Calculated properties

Calculations on Pt₅Ta in C2/m (ε_biax = +1.5% in the (001) plane) with DFT-r2SCAN yield a wavenumber of the lowest-lying optical phonon at the Brillouin zone centre (negative if imaginary) of 92.52 cm⁻¹.
With HISS, we obtain for LiLa2CuO2S2 in P-4m2 (-1.6% biaxial strain in the (100) plane) a calculated minimum direct band gap of 3.725 eV.
With MN12-L, we obtain for Cu₂PdLa in R3m a calculated band gap of 0.00 eV.
Calculations on TiZrPb₂O₆ in Cm (ε_biax = -1.5% in the (010) plane) with DFT-PBEsol yield a wavenumber of the lowest-lying optical phonon at the Brillouin zone centre (negative if imaginary) of 26.94 cm⁻¹.